{"compound": "reaction Co(acac)2(g) + 2 SiH4(g) → CoSi2(s) + 2 CH3CCH(g) + 2 HCHO(g) + 2 CO(g) + 5 H2(g)", "system": "acac: acetylacetonate", "method": "optB88-vdW//rev-vdW-DF2", "remark": "this method missed its lab check, putting depositions too far uphill", "electronic reaction energy [eV]": 6.90, "reaction free energy with each gas at 1 bar (200 °C) [eV]": 0.54, "reaction free energy with each gas at 1 bar (300 °C) [eV]": -0.61, "reaction free energy with each gas at 1 bar (400 °C) [eV]": -1.77}